formula, case, theory, remark, result
La + W system (two neutral atoms in free space), "ΔE = E_pair − ΣE_atom, lowest electronic state identified", scalar-relativistic MP2, "not checked against measurements; lacks spin-orbit coupling, which matters here", interaction energy at a separation of 1.1 Å 192.4 eV; interaction energy at a separation of 1.2 Å 121.6 eV; interaction energy at a separation of 1.3 Å 76.22 eV; interaction energy at a separation of 1.4 Å 46.74 eV; interaction energy at a separation of 1.5 Å 27.40 eV; interaction energy at a separation of 2 Å -2.357 eV
Be + Si system (two neutral atoms in free space), "ΔE = E_pair − ΣE_atom, lowest electronic state identified", scalar-relativistic CCSD(T), not checked against measurements, interaction energy at a separation of 0.05 Å 11512.6 eV; interaction energy at a separation of 0.07 Å 7364.3 eV; interaction energy at a separation of 0.1 Å 4395.4 eV; interaction energy at a separation of 0.125 Å 3091.5 eV; interaction energy at a separation of 0.15 Å 2280.4 eV; interaction energy at a separation of 0.2 Å 1381.1 eV
Sn + La system (two neutral atoms in free space), "ΔE = E_pair − ΣE_atom, lowest electronic state identified", scalar-relativistic LDA, not checked against measurements, interaction energy at a separation of 0.8 Å 748.0 eV; interaction energy at a separation of 0.9 Å 472.3 eV; interaction energy at a separation of 1 Å 301.9 eV; interaction energy at a separation of 1.1 Å 197.8 eV; interaction energy at a separation of 1.2 Å 133.3 eV; interaction energy at a separation of 1.3 Å 91.57 eV
an isolated pair of neutral Al and Y atoms, "lowest electronic state found, relative to the separate atoms", scalar-relativistic Hartree-Fock, not checked against measurements, interaction energy at a separation of 1.1 Å 76.39 eV; interaction energy at a separation of 1.2 Å 52.97 eV; interaction energy at a separation of 1.3 Å 36.17 eV; interaction energy at a separation of 1.4 Å 24.94 eV; interaction energy at a separation of 1.5 Å 17.50 eV; interaction energy at a separation of 1.6 Å 12.55 eV
H + Mg system (two neutral atoms in free space), "ΔE = E_pair − ΣE_atom, lowest electronic state identified", scalar-relativistic MP2, not checked against measurements, interaction energy at a separation of 0.6 Å 29.27 eV; interaction energy at a separation of 0.7 Å 19.83 eV; interaction energy at a separation of 0.8 Å 13.15 eV; interaction energy at a separation of 0.9 Å 8.368 eV; interaction energy at a separation of 1 Å 4.992 eV; interaction energy at a separation of 1.1 Å 2.654 eV
Ne + Tc system (two neutral atoms in free space), "ΔE = E_pair − ΣE_atom, lowest electronic state identified", scalar-relativistic ωB97M-V, not checked against measurements, interaction energy at a separation of 1.8 Å 2.772 eV; interaction energy at a separation of 2 Å 1.328 eV; interaction energy at a separation of 2.2 Å 0.706 eV; interaction energy at a separation of 2.4 Å 0.417 eV; interaction energy at a separation of 2.6 Å 0.257 eV; interaction energy at a separation of 2.8 Å 0.151 eV
K + Kr system (two neutral atoms in free space), "ΔE = E_pair − ΣE_atom, lowest electronic state identified", scalar-relativistic CCSD(T), not checked against measurements, interaction energy at a separation of 1.5 Å 28.06 eV; interaction energy at a separation of 1.6 Å 20.69 eV; interaction energy at a separation of 1.8 Å 11.09 eV; interaction energy at a separation of 2 Å 5.807 eV; interaction energy at a separation of 2.2 Å 2.985 eV; interaction energy at a separation of 2.4 Å 1.518 eV
Co + Xe system (two neutral atoms in free space), "ΔE = E_pair − ΣE_atom, lowest electronic state identified", scalar-relativistic MP2, "not checked against measurements; less sure, as one determinant describes the pair poorly", interaction energy at a separation of 1.2 Å 64.68 eV; interaction energy at a separation of 2 Å 1.452 eV; interaction energy at a separation of 2.4 Å 0.346 eV; interaction energy at a separation of 2.6 Å 0.165 eV
Cu + Lu system (two neutral atoms in free space), "ΔE = E_pair − ΣE_atom, lowest electronic state identified", scalar-relativistic CCSD(T), not checked against measurements, interaction energy at a separation of 1.5 Å 12.31 eV; interaction energy at a separation of 1.6 Å 7.488 eV; interaction energy at a separation of 1.8 Å 2.010 eV; interaction energy at a separation of 2 Å -0.572 eV; interaction energy at a separation of 2.2 Å -1.804 eV
Li + Zr system (two neutral atoms in free space), "ΔE = E_pair − ΣE_atom, lowest electronic state identified", scalar-relativistic CCSD(T), not checked against measurements, interaction energy at a separation of 1.4 Å 5.855 eV; interaction energy at a separation of 1.5 Å 4.031 eV; interaction energy at a separation of 1.6 Å 2.867 eV; interaction energy at a separation of 1.8 Å 1.504 eV; interaction energy at a separation of 2 Å 0.490 eV; interaction energy at a separation of 2.2 Å -0.137 eV
an isolated pair of neutral Mg and Bi atoms, "lowest electronic state found, relative to the separate atoms", scalar-relativistic CCSD(T), "not checked against measurements; lacks spin-orbit coupling, which matters here", interaction energy at a separation of 1.6 Å 13.52 eV; interaction energy at a separation of 1.8 Å 6.546 eV; interaction energy at a separation of 2 Å 2.931 eV; interaction energy at a separation of 2.2 Å 1.135 eV; interaction energy at a separation of 2.4 Å 0.354 eV; interaction energy at a separation of 2.6 Å -0.016 eV
Cr + Hg system (two neutral atoms in free space), "ΔE = E_pair − ΣE_atom, lowest electronic state identified", scalar-relativistic Hartree-Fock, not checked against measurements, interaction energy at a separation of 1.3 Å 54.95 eV; interaction energy at a separation of 1.4 Å 37.87 eV; interaction energy at a separation of 1.5 Å 26.45 eV; interaction energy at a separation of 1.6 Å 18.63 eV; interaction energy at a separation of 1.8 Å 8.942 eV; interaction energy at a separation of 2 Å 4.330 eV
N + Ag system (two neutral atoms in free space), "ΔE = E_pair − ΣE_atom, lowest electronic state identified", scalar-relativistic MP2, not checked against measurements, interaction energy at a separation of 0.15 Å 10782.9 eV; interaction energy at a separation of 0.2 Å 6312.9 eV; interaction energy at a separation of 0.25 Å 3941.0 eV; interaction energy at a separation of 0.3 Å 2572.9 eV; interaction energy at a separation of 0.35 Å 1756.6 eV; interaction energy at a separation of 0.4 Å 1250.0 eV
an isolated pair of neutral Pd and Lu atoms, "lowest electronic state found, relative to the separate atoms", scalar-relativistic MP2, not checked against measurements, interaction energy at a separation of 0.45 Å 5142.0 eV; interaction energy at a separation of 0.9 Å 364.4 eV; interaction energy at a separation of 1 Å 216.8 eV; interaction energy at a separation of 1.1 Å 131.0 eV; interaction energy at a separation of 1.2 Å 79.68 eV; interaction energy at a separation of 1.3 Å 48.11 eV
an isolated pair of neutral Ba and Tl atoms, "lowest electronic state found, relative to the separate atoms", scalar-relativistic LDA, "not checked against measurements; lacks spin-orbit coupling, which matters here", interaction energy at a separation of 1.2 Å 157.8 eV; interaction energy at a separation of 1.3 Å 106.0 eV; interaction energy at a separation of 1.4 Å 72.36 eV; interaction energy at a separation of 1.5 Å 49.95 eV; interaction energy at a separation of 1.6 Å 34.70 eV; interaction energy at a separation of 1.8 Å 16.81 eV
F + Ta system (two neutral atoms in free space), "ΔE = E_pair − ΣE_atom, lowest electronic state identified", scalar-relativistic PBE0, not checked against measurements, interaction energy at a separation of 0.2 Å 10261.2 eV; interaction energy at a separation of 0.25 Å 6284.3 eV; interaction energy at a separation of 0.3 Å 4062.9 eV; interaction energy at a separation of 0.35 Å 2696.4 eV; interaction energy at a separation of 0.4 Å 1850.4 eV; interaction energy at a separation of 0.45 Å 1311.3 eV
isolated neutral Au–Au atom pair, "ΔE = E_pair − ΣE_atom, lowest electronic state identified", scalar-relativistic PBE0, not checked against measurements, interaction energy at a separation of 1.6 Å 24.91 eV; interaction energy at a separation of 1.8 Å 8.534 eV; interaction energy at a separation of 2 Å 1.544 eV; interaction energy at a separation of 2.2 Å -1.188 eV; interaction energy at a separation of 2.4 Å -2.026 eV
V + Xe system (two neutral atoms in free space), "ΔE = E_pair − ΣE_atom, lowest electronic state identified", scalar-relativistic Hartree-Fock, not checked against measurements, interaction energy at a separation of 0.7 Å 659.3 eV; interaction energy at a separation of 0.8 Å 423.0 eV; interaction energy at a separation of 0.9 Å 283.0 eV; interaction energy at a separation of 1 Å 191.1 eV; interaction energy at a separation of 1.1 Å 128.9 eV; interaction energy at a separation of 1.2 Å 87.34 eV
Mn + Tc system (two neutral atoms in free space), "ΔE = E_pair − ΣE_atom, lowest electronic state identified", scalar-relativistic Hartree-Fock, not checked against measurements, interaction energy at a separation of 1.2 Å 42.51 eV; interaction energy at a separation of 1.3 Å 28.37 eV; interaction energy at a separation of 1.4 Å 20.29 eV; interaction energy at a separation of 1.5 Å 15.25 eV; interaction energy at a separation of 1.6 Å 11.54 eV; interaction energy at a separation of 1.8 Å 6.429 eV
C + Cr system (two neutral atoms in free space), "ΔE = E_pair − ΣE_atom, lowest electronic state identified", scalar-relativistic PBE0, not checked against measurements, interaction energy at a separation of 0.35 Å 870.3 eV; interaction energy at a separation of 0.4 Å 626.1 eV; interaction energy at a separation of 0.45 Å 462.1 eV; interaction energy at a separation of 0.5 Å 343.1 eV; interaction energy at a separation of 0.6 Å 186.2 eV; interaction energy at a separation of 0.7 Å 101.3 eV
Mn + Ni system (two neutral atoms in free space), "ΔE = E_pair − ΣE_atom, lowest electronic state identified", scalar-relativistic ωB97M-V, not checked against measurements, interaction energy at a separation of 1.2 Å 25.20 eV; interaction energy at a separation of 1.3 Å 15.70 eV; interaction energy at a separation of 1.4 Å 9.687 eV; interaction energy at a separation of 1.5 Å 5.728 eV; interaction energy at a separation of 1.6 Å 3.216 eV; interaction energy at a separation of 1.8 Å 0.755 eV
an isolated pair of neutral Fe atoms, "lowest electronic state found, relative to the separate atoms", scalar-relativistic PBE0, not checked against measurements, interaction energy at a separation of 2 Å -0.336 eV
an isolated pair of neutral Cr and Se atoms, "lowest electronic state found, relative to the separate atoms", scalar-relativistic CCSD(T), not checked against measurements, interaction energy at a separation of 0.4 Å 2662.2 eV; interaction energy at a separation of 0.45 Å 1851.1 eV; interaction energy at a separation of 0.5 Å 1328.2 eV; interaction energy at a separation of 0.6 Å 745.9 eV; interaction energy at a separation of 0.7 Å 453.3 eV; interaction energy at a separation of 0.8 Å 282.1 eV
Se + Hg system (two neutral atoms in free space), "ΔE = E_pair − ΣE_atom, lowest electronic state identified", scalar-relativistic Hartree-Fock, not checked against measurements, interaction energy at a separation of 0.8 Å 600.9 eV; interaction energy at a separation of 0.9 Å 370.3 eV; interaction energy at a separation of 1 Å 229.6 eV; interaction energy at a separation of 1.1 Å 144.1 eV; interaction energy at a separation of 1.2 Å 91.83 eV; interaction energy at a separation of 1.3 Å 59.29 eV